{"compound": "V6CN5", "space_group": "P-3m1", "method": "r²SCAN+SOC", "energy of formation [eV/atom]": -1.06}
{"compound": "MgYSn2", "space_group": "I4/mmm", "method": "r²SCAN+D3(BJ)+SOC", "density of states within about 0.2 eV of the Fermi level [states/eV per atom]": 0.417, "mean Fermi velocity [10⁵ m/s]": 6.748}
{"compound": "AlNbO4", "space_group": "Pnc2", "method": "hybrid DFT (HSE06)", "theoretical band gap [eV]": 4.77}
{"compound": "Al3P2As", "space_group": "Imm2, orthorhombic", "system": "(001) plane strained biaxially by -0.8%", "method": "PET-OMAD-S (machine-learned potential)", "energy relative to the unstrained cell [meV/atom]": 0.948, "mean in-plane stress, positive in tension [GPa]": -0.899}
{"compound": "ThCr2Si2-type SmIr2Si2", "method": "DFT (PBEsol)", "remark": "without LO-TO splitting", "top optical phonon [cm-1]": 445}
{"compound": "GaSbAs2", "space_group": "R-3m, rhombohedral", "system": "in the GaAlAs2 lattice", "method": "DFT (r2SCAN)", "resistivity times mean free path, ρλ (in the basal plane) [10⁻¹⁶ Ω m²]": 9.462, "resistivity times mean free path, ρλ (along c) [10⁻¹⁶ Ω m²]": 8.555}
{"compound": "LaYS2", "space_group": "R3m, rhombohedral", "method": "DFT (PBEsol)", "density of states within about 0.2 eV of the Fermi level [states/eV per atom]": 0.286, "mean Fermi velocity [10⁵ m/s]": 4.095, "shear modulus (Hill average) [GPa]": 50.28, "Young's modulus (Hill average) [GPa]": 127.1, "elastic constant C11 [GPa]": 139.9, "elastic constant C12 [GPa]": 50.49}
{"compound": "PdFeOTe", "space_group": "P4/nmm, tetragonal", "system": "uniaxial strain ε = -0.5% along [110]", "method": "hybrid DFT (HSE06)", "remark": "doubtful: it relaxed to a cell whose proportions differ from the given one's by over 8%", "volume [Å³/atom]": 17.3}
{"compound": "Cd2Pb2ZnSe5", "space_group": "R3m, rhombohedral", "method": "DFT (r2SCAN)", "remark": "doubtful", "hole mass (harmonic mean over directions) [m_e]": 0.440}
{"compound": "gamma'-molybdenum monocarbide", "system": "at 4 gigapascals", "method": "HISS", "remark": "without LO-TO splitting", "top optical phonon [cm-1]": 759}
{"compound": "ScHfCuZn", "space_group": "P4mm, tetragonal", "method": "optB88-vdW", "density of states within about 0.2 eV of the Fermi level [states/eV per atom]": 1.130}
{"compound": "strontium metavanadate", "space_group": "C2/m, monoclinic", "system": "(010) plane strained biaxially by +1.6%", "method": "r²SCAN0", "theoretical band gap [eV]": 5.16}
{"compound": "Ti4WZn3", "space_group": "P4/mmm, tetragonal", "method": "TPSS", "density of states within about 0.2 eV of the Fermi level [states/eV per atom]": 0.723}
{"compound": "Mo5NbRh2", "space_group": "P-4m2, tetragonal", "method": "DFT (PBEsol)", "lowest optical phonon at the zone centre (negative if imaginary) [cm⁻¹]": 83.90}
{"compound": "orthorhombic nickel monogermanide", "space_group": "Pnma, orthorhombic", "method": "rev-vdW-DF2", "density of states within about 0.2 eV of the Fermi level [states/eV per atom]": 0.321}
{"compound": "Pd2CuSn2", "space_group": "P-3m1", "method": "hybrid DFT (HSE06)", "remark": "without LO-TO splitting", "top optical phonon [cm-1]": 184}
{"compound": "In3P2As", "space_group": "Imm2, orthorhombic", "method": "DFT (r2SCAN)", "energy of formation [eV/atom]": -0.38}
{"compound": "LiCdGaTe3", "space_group": "Cm, monoclinic", "method": "DFT (r2SCAN)", "lowest optical phonon at the zone centre (negative if imaginary) [cm⁻¹]": 37.82}
{"compound": "Zn4Si", "space_group": "I4/m, tetragonal", "method": "DFT (LDA)", "energy of formation [eV/atom]": 0.16}
{"compound": "Co4Ni2AlIn5", "space_group": "I4/mmm, tetragonal", "method": "DFT (LDA)", "theoretical band gap [eV]": 0.00}
{"compound": "Pb2MgSnTe4", "space_group": "R-3m, rhombohedral", "method": "MACE-MPA-0 (machine-learned potential)", "elastic constant C44 [GPa]": 29.44, "Poisson's ratio (Hill average)": 0.279, "longitudinal speed of sound in a polycrystal [km/s]": 3.135, "transverse speed of sound in a polycrystal [km/s]": 1.735, "elastic Debye temperature [K]": 180.1}
{"compound": "Zr3AlC", "space_group": "Pm-3m, cubic", "method": "N12", "remark": "without LO-TO splitting", "top optical phonon [cm-1]": 636}
{"compound": "Ta3Mo2WB6", "space_group": "C2, monoclinic", "method": "MACE-MPA-0 (machine-learned potential)", "lowest optical phonon at the zone centre (negative if imaginary) [cm⁻¹]": 131.0}
{"compound": "KMgCuSe2", "space_group": "P2/c, monoclinic", "method": "r²SCAN+SOC", "theoretical band gap [eV]": 2.54}